Calculated properties

Crystal	Case	Functional	Remark	Isotropic part of the fluorine-19 hyperfine coupling [MHz]	¹⁹F dipolar hyperfine coupling T (A∥ = A_iso + 2T) [MHz]
α-quartz silicon(IV) oxide	defect pair of a F-for-O substitution and a F-for-O substitution, charge -1, spin 1/2, about C1 symmetry, nucleus: F with 1 Si at 1.58 Å, part of the defect, 3.09 Å from the atom with the most spin	PBEsol on HSE06 geometries	this charge is never the stable one; in a test radical the isotropic part was over 25% off the all-electron value	0.33	0.94